MACE-MPA-0 (machine-learned potential) run on KNaOsO4 (space group No. 82) (remark: doubtful: it relaxed to a cell whose proportions differ from the given one's by over 8%) finished: elastic modulus C44 = 1.80 GPa, Voigt-Reuss-Hill Poisson ratio ν_VRH = 0.308, isotropic aggregate V_P = 1.713 km/s, v_t (polycrystal) = 0.903 km/s, Debye temperature from elastic wave velocities = 109.1 K
HISS run on In3Al4P7 (space group No. 160), uniaxially strained by +3.6% along [1-100], zero transverse strain finished: computed minimum direct band gap = 2.704 eV
GGA-PBEsol run on Na2ThP2 (space group No. 164) finished: K_0 = 50 GPa
r²SCAN run on In4GaSb5 (space group R3m) finished: formation energy = -0.23 eV per atom